| crystal | system | method | remark | core-level Hf 4f7/2 binding energy (from the vacuum level of the adsorbate-free surface, calibrated to one measured line) [eV] |
|---|---|---|---|---|
| HfO₂(001) (monoclinic, fluorinated, bridging F: 7.6 nm⁻²) | surface Hf atom (bonded to 4 O and 2 F, and to P of the adsorbate; 1.0 Å below the adsorbate-free surface's top heavy atom) beside intact adsorbed PH3, θ = 0.95 nm⁻² | HSE06 ΔSCF on r²SCAN+rVV10 geometries | its lab check passed, but had no case like this; one of several forms of this termination; the surface is metastable, as it has a lower form; its calibration, in a metal, may not carry over; less sure for a transition metal in a compound | 22.59 |